DFT results

| crystal | symmetry | system | theory | remark | result |
|---|---|---|---|---|---|
| LiGeSi | R3m | - | PBE | - | density of states within about 0.2 eV of the Fermi level 0.288 states/eV per atom; mean Fermi velocity 7.532 10⁵ m/s |
| MoTaSnSe6 | P3m1 | at 4 GPa | PBE+D3(BJ) | - | density of states within about 0.2 eV of the Fermi level 0.346 states/eV per atom |
| NiAs-type AlP | P63/mmc | - | r²SCAN | - | density of states within about 0.2 eV of the Fermi level 0.119 states/eV per atom; energy relative to the wurtzite structure 311.8 meV/atom |
| PbSi$_{3}$C | C2/m, no. 12 | - | r²SCAN | doubtful | density of states within about 0.2 eV of the Fermi level 0.197 states/eV per atom |
| NaAlSi | P4/nmm | - | rev-vdW-DF2 | - | density of states within about 0.2 eV of the Fermi level 0.152 states/eV per atom |
| hexagonal WN | P$\bar{6}$m2, no. 187 | - | LDA | - | density of states within about 0.2 eV of the Fermi level 0.490 states/eV per atom; mean Fermi velocity 7.324 10⁵ m/s |
| CoAl | P2$_{1}$3, no. 198 | fixed CoSi cell | PBEsol | - | density of states within about 0.2 eV of the Fermi level 0.621 states/eV per atom |
| RuSi$_{2}$ | Fm$\bar{3}$m, no. 225 | fixed CoSi$_{2}$ cell | LDA | - | density of states within about 0.2 eV of the Fermi level 0.607 states/eV per atom; mean Fermi velocity 6.475 10⁵ m/s |
| Ce$_{2}$TeS | P4/mmm, no. 123 | - | RPBE+D3 | doubtful | density of states within about 0.2 eV of the Fermi level 3.335 states/eV per atom; spin polarisation near the Fermi level 69.07 % |
| BaScInSi$_{2}$ | Cmmm, no. 65 | -1.2% isotropic strain within the (001) plane | LDA | - | density of states within about 0.2 eV of the Fermi level 0.548 states/eV per atom |
| HfV2TiSi4 | Pmm2 | at 10 GPa | PBE | - | density of states within about 0.2 eV of the Fermi level 0.618 states/eV per atom |
| ScMn5Sn2C2 | I4/mmm | +1.5% biaxial strain in the (110) plane | PBE | doubtful | density of states within about 0.2 eV of the Fermi level 0.792 states/eV per atom |
| NiCu | P-6m2 | - | PBE | doubtful | density of states within about 0.2 eV of the Fermi level 0.897 states/eV per atom |
| InWO$_{3}$ | Pm$\bar{3}$m, no. 221 | -0.75% strain applied along the [001] axis | LAK | doubtful | density of states within about 0.2 eV of the Fermi level 0.236 states/eV per atom |
| Ni$_{3}$Cu$_{3}$Sn$_{2}$ | R$\bar{3}$m, no. 166 | - | LDA | - | density of states within about 0.2 eV of the Fermi level 0.430 states/eV per atom |
| Nb3CN2 | R32 | - | LDA | - | density of states within about 0.2 eV of the Fermi level 0.424 states/eV per atom |